formula; space group; system; method; remark; result
non-crystalline In–Ga–Zn oxide with [In]:[Ga]:[Zn] = 5:1:6; -; "O atom (bonded to 4 In; 2.61 Å from the defect) at an O vacancy holding one H (charge -1; as H on metal; the missing O was bonded to 4 In; nearest metals In at 1.5 Å, In at 2.1 Å, In at 2.2 Å, In at 2.5 Å and Zn at 3.7 Å)"; LAK on r2SCAN geometries; "such values missed their lab check; a learned potential made the glass; it may ionize in a larger cell; metals trap two of the electrons, and in HSE06 such forms are almost never as stable as charge +1"; quadrupole coupling C_Q of ¹⁷O 2.29 MHz
Mo3Al; Pm-3n; Y_Mo defect, rich limits set by the pure elements or spontaneous vacancies, ignoring other compounds; PBEsol on r2SCAN geometries; not checked against measurements; "solution energy (Mo-rich, Y from bulk Y) 1.98 eV; solution energy (Al-rich, Y from bulk Y) 1.66 eV"
antipolar Pbca-HfO2 with 12.5% of the host cations replaced by yttrium and 6.25% by tungsten; -; stress-free, one quasi-random Hf26Y4W2O64 cell; HSE06 on r2SCAN+rVV10 geometries; not checked against measurements; "highest filled level relative to the polar Pca21 phase's (aligned at the anions) -0.07 eV; lowest empty level relative to the polar Pca21 phase's (aligned at the anions) -0.06 eV"
rutile GeO2; -; Zn_Ge defect, charge -1, spin 1/2, about D2h symmetry, nucleus: Ge with 6 O at 1.87 to 1.92 Å, 3.42 Å from the atom with the most spin, mean of 4 alike; DD-PBE0 on HSE06 geometries; the isotropic part lacks core polarization; "isotropic ⁷³Ge hyperfine coupling a 4.68 MHz; axial ⁷³Ge hyperfine coupling b (A∥ = a + 2b) -0.18 MHz"
S diffusion along the coincidence interface of Ir(111) with N-terminated wurtzite AlN(000-1); -; matched at 4:3 surface cells, rotated by 30°, AlN strained by 1% and 1%; DFT-PBEsol; "the same calculation in r2SCAN missed its lab check; an idealized interface"; "energy of the substitutional S above the most stable state of S there 0.67 eV; energy of the S interstitial or interstitialcy above the most stable state of S there 0.00 eV"
monoclinic HfO2; -; nearest-neighbor Ta_Hf–N_O pair, charge +1, spin 1/2, on the O site with 3 Hf at a mean 2.08 Å, about C1 symmetry, nucleus: O with 3 Hf at 2.03 to 2.16 Å, 2.8 Å from the atom with the most spin; DFT-HSE06; this charge is never the stable one; "isotropic ¹⁷O hyperfine coupling a -9.57 MHz; axial ¹⁷O hyperfine coupling b (A∥ = a + 2b) -4.83 MHz; quadrupole coupling eQVzz/h of ¹⁷O 0.90 MHz; field-gradient asymmetry η 0.87; net spin on the atom (in its Voronoi cell) 0.028 electrons; net s spin on the atom (in its PAW sphere) 0.001 electrons"
AlN; -; nearest-neighbor Ge_Al–Be_Al pair, in its lowest form at each charge; DD-r2SCAN; not checked against measurements; "lowest principal value of the elastic dipole (positive if it expands the crystal) (charge +1, Fermi level at the valence band top) -7.2 eV; middle principal value of the elastic dipole (positive if it expands the crystal) (charge +1, Fermi level at the valence band top) -6.7 eV; highest principal value of the elastic dipole (positive if it expands the crystal) (charge +1, Fermi level at the valence band top) 6.6 eV"
Si2CN4; Aea2; interstitial Mo; DFT-r2SCAN; -; "distance from the Mo atom to its nearest neighbour, N (charge +3) 2.15 Å; distance from the Mo atom to its nearest neighbour, N (charge +2) 2.02 Å; distance from the Mo atom to its nearest neighbour, N (charge +1) 2.01 Å; distance from the Mo atom to its nearest neighbour, N (charge 0) 2.02 Å; distance from the Mo atom to its nearest neighbour, C (charge -1) 2.10 Å; distance from the Mo atom to its nearest neighbour, C (charge -2) 2.03 Å"
non-crystalline In–Ga–Zn oxide with [In]:[Ga]:[Zn] = 5:1:3; -; "O atom (bonded to 1 In, 1 Ga and 2 Zn; 3.36 Å from the defect) at an O vacancy holding one H (charge +1; as H on metal; the missing O was bonded to 2 In and 2 Zn; nearest metals Zn at 1.9 Å, Zn at 2.0 Å, In at 2.2 Å, In at 2.4 Å and Ga at 3.3 Å)"; LAK on r2SCAN geometries; "such values missed their lab check; a learned potential made the glass"; quadrupole coupling C_Q of ¹⁷O -1.20 MHz
surface reaction *HCl → *Cl + *H on the Mo(321) surface already carrying 7.2 chlorine atoms per nm²; -; 1.11 nm² cell; harmonic transition-state theory on r2SCAN+rVV10//rev-vdW-DF2; "the same calculation in rev-vdW-DF2 missed its lab check on clean surfaces' barriers; the saddle has no imaginary mode on a rigid slab; the saddle is mainly another motion than the bond's breaking"; "log10 of the forward rate constant in s⁻¹ (200 °C) 12.3; log10 of the forward rate constant in s⁻¹ (300 °C) 12.2; log10 of the forward rate constant in s⁻¹ (400 °C) 12.2; log10 of the backward rate constant in s⁻¹ (300 °C, per site at unit coverages) -5.8"
Zn substituting for Hf near the a-HfO2/a-InGa3Zn2O8 interface; -; 0.9 Å into the amorphous HfO2 from interface 2, at a site bonded to 6 O; TASK; "one site in one model; one charge is only metastable; the glass itself may hold the carrier; includes a wider rearrangement of the stack; involves a charge at which the stack's own anions bond to each other; not converged with the cell's size; the same calculation in HSE06 missed its lab check"; "transition level above valence band of amorphous InGa3Zn2O8 (+2/+1) -0.30 eV; transition level above valence band of amorphous InGa3Zn2O8 (+2/0) -0.30 eV; transition level above valence band of amorphous InGa3Zn2O8 (+1/0) -0.30 eV"
beta-Ga2O3; C2/m; Li_Ga defect, charge 0, at a 4-fold site of Ga, Cs symmetry, atom: the defect's Li, with 4 O as neighbours; RPBE at r2SCAN's lattice; -; single-atom (Einstein) wavenumber (stiffest axis, with all other atoms held) 547 cm-1
solid Ga2(CH2SiMe3)4(dmae)2 (CH2SiMe3 has SMILES C[Si](C)(C)[CH2-]); -; molecular crystal, space group C2/c, 2 formula units per primitive cell, hypothetical packing copied from the In analogue; rev-vdW-DF2; -; "mean Ga-O bond length 2.024 Å; mean Ga-C bond length 1.994 Å; mean Ga-N bond length 2.558 Å; shortest intermolecular H-H contact 2.19 Å; shortest intermolecular C-H contact 2.82 Å; shortest intermolecular C-C contact 3.73 Å"
gaseous SiH2(NHMe2); -; name: (dimethylamine)dihydridosilicon; G0W0@ωB97X-D3(BJ)//ωB97X-D3(BJ); not checked against measurements; "binding energy of occupied level 10 (counted from the highest, with levels of like energy grouped) 22.4 eV; binding energy of occupied level 11 (counted from the highest, with levels of like energy grouped) 24.1 eV; binding energy of occupied level 12 (counted from the highest, with levels of like energy grouped) 30.0 eV"
a-InGaO (In:Ga = 1:2); -; "O atom (bonded to 1 In and 2 Ga; 2.95 Å from the defect) at an O vacancy (charge +2; the missing O was bonded to 2 Ga; nearest metals Ga at 1.9 Å, Ga at 2.7 Å, Ga at 2.8 Å, In at 2.8 Å and Ga at 3.1 Å)"; DFT-r2SCAN; "such values missed their lab check; a learned potential made the glass"; "quadrupole coupling C_Q of ¹⁷O 4.57 MHz; field-gradient asymmetry η 0.77"
a-InZnO (In:Zn = 1:3); -; "O atom (bonded to 3 In and 1 Zn; 3.77 Å from the defect) at an O vacancy (charge +2; the missing O was bonded to 2 In and 2 Zn; nearest metals In at 2.4 Å, In at 2.5 Å, Zn at 2.5 Å, Zn at 2.9 Å and Zn at 2.9 Å)"; DFT-r2SCAN; "not checked against measurements; a learned potential made the glass; without the cell's charged background, about 0.2 eV higher per unit of positive charge; with the core hole its sign may differ"; "initial-state O 1s binding-energy shift (relative to its element's mean in the defect-free film) 0.01 eV; initial-state O 1s binding-energy shift (relative to the same atom without the defect) 0.08 eV"